First-principles data

When YAlO3 [#155] is calculated with DFT-PBEsol, the energy of formation is -3.18 eV per atom. When YAlO3 (perovskite, Pnma) is measured, the formation enthalpy is -1813.4 kJ/mol (298 K). We ran rVV10 on MnFeO2 [P4/mmm] and found that its lowest optical phonon at the zone centre (negative if imaginary) is 82.32 cm⁻¹. When PbHg2MgTeS3 [#1] is calculated with DFT-PBEsol, the bulk modulus is 29 GPa. When Mo2Ru2CN [#44] is calculated with DFT (LDA), the density of states within about 0.2 eV of the Fermi level is 0.678 states/eV per atom.